DFT results

With DFT-PBEsol, we obtain for trigonal Pb₃S₂Se [P3̄m1] (remark: doubtful) an electron effective mass of 0.12 m₀. With r2SCAN+D3(BJ), we obtain for monoclinic ordered W₀.₅Mo₀.₅SSe [Cm] (remark: doubtful) an electron effective mass of 0.66 m₀. Calculations on orthorhombic GaO₄V [Cmmm] with DFT-PBEsol yield an electron effective mass of 0.72 m₀. Calculations on trigonal Cd₂PbS₂Se [P3m1] with DFT-r2SCAN yield an electron effective mass of 0.76 m₀. With DFT (LDA), we obtain for cubic ordered CuI₀.₂₅Cl₀.₇₅ [P4̄3m] (biaxially strained by -3% in the (111) plane) an electron effective mass of 0.20 m₀. Calculations on tetragonal BiCa₂O₆Ta [I4/m] with DFT-PBEsol yield an electron effective mass of 0.61 m₀. Calculations on K2LiVS4 [Fddd] (+2% biaxial strain in the (001) plane, other dimensions held) with DFT-PBEsol yield an electron effective mass of 1.66 m₀. With AM05, we obtain for orthorhombic O₃PbSn [Amm2] (biaxially strained by -2.4% in the (001) plane) an electron effective mass of 0.25 m₀.